Simulation summary

Q: What does r²SCAN molecular dynamics give for the recoil ejection of Ge from the surface of (2×1)-reconstructed germanium (100) surface with one chlorine atom bonded to each dimer atom (outward kick perpendicular to the surface on the Ge atom (4 Ge-Ge surface bonds, 3.28 Å below the top atom), 1.28 nm² supercell at 0 K, one trajectory after 10.42 eV recoil)?
A: The magnetic moment within the Ge's atomic spheres (at 100.35 fs) is 0.00 μB, the magnetic moment within the Ge's atomic spheres (at 120.03 fs) is 0.33 μB, the magnetic moment within the Ge's atomic spheres (at 141.93 fs) is 0.40 μB, the magnetic moment within the Ge's atomic spheres (at 171.52 fs) is 0.50 μB, the magnetic moment within the Ge's atomic spheres (at 202.78 fs) is 0.59 μB and the magnetic moment within the Ge's atomic spheres (at 238.51 fs) is 0.66 μB.